Calculated properties

At the PBEsol level, B5NP4 (space group Cm) (-2% uniaxial strain along [010]) shows a hole mass (harmonic mean over directions) of 0.288 m_e, an energy relative to the unstrained cell of 5.449 meV/atom and a uniaxial stress, positive in tension of -8.438 GPa.
According to PBEsol, Pb3 Sr1 (space group Pm-3m) (-3% biaxial strain in (001), no Poisson relaxation) (remark: doubtful) has a density of states within about 0.2 eV of the Fermi level of 0.372 states/eV per atom, a mean Fermi velocity of 4.889 10⁵ m/s and an energy relative to the unstrained cell of 17.05 meV/atom.
According to LDA, Ga1 In1 Sb2 (space group C2/m) has a calculated band gap of 0.00 eV. Experimentally, Ga0.5In0.5Sb (alloy, F-43m) has a band gap of 0.43 eV.
At the SCAN level, a free-standing 2D crystal of Ge1 S1 Se1 (remark: without LO-TO splitting) shows a top optical phonon of 379 cm⁻¹.